Task: estimate the optB88-vdW//rev-vdW-DF2 result for the conversion of surface-bound CH3CH2OH to surface-bound CH2CH2OH and one H adatom on Ir(111) with acac preadsorbed at an areal density of 3.1 nm⁻² (1.61 nm² cell, acac: acetylacetonate) (remark: the same calculation in rev-vdW-DF2 missed its lab check on clean surfaces' barriers; the layer has a lower arrangement that the search missed; the layer rearranges into a higher form than its reference, and a lower one may exist; the search may have missed a lower arrangement of the layer; the clean surface's cell may differ in width).
Answer: energy of the transition state less that on the clean surface, both relative to the gas 0.80 eV

Q: What does RPBE//rev-vdW-DF2 give for the reaction MoO2Br2* + Zn* → MoO2Br* + ZnBr* on Mo(110) precovered with 14.3 Zn per nm² (in-plane cell area 1.12 nm²) (remark: the clean surface's value is doubtful; the top lies below the separated reactants or products)?
A: The energy of the transition state less that on the clean surface, both relative to the gas is 2.82 eV.

Task: estimate the r²SCAN+rVV10//rev-vdW-DF2 result for the reaction Rh(acac)(cod)* → Rh(acac)* + cod* on Rh(111) precovered with 4.5 C2H5 per nm² (1.57 nm² cell, acac: acetylacetonate, cod: 1,5-cyclooctadiene) (remark: the same calculation in rev-vdW-DF2 missed its lab check on clean surfaces' barriers; the clean surface's value is doubtful; the slab's lower magnetic state isn't used; it binds differently on the clean surface).
Answer: energy of the transition state less that on the clean surface, both relative to the gas 3.34 eV

Q: What does r²SCAN+rVV10//rev-vdW-DF2 give for the reaction CH3OH* → CH2OH* + H* on Ru(10-15) precovered with 1.2 dmbd per nm² (1.69 nm² cell, dmbd: 2,3-dimethylbutadiene) (remark: the same calculation in rev-vdW-DF2 missed its lab check on clean surfaces' barriers; the clean surface's cell may differ in width)?
A: The energy of the transition state less that on the clean surface, both relative to the gas is 0.03 eV.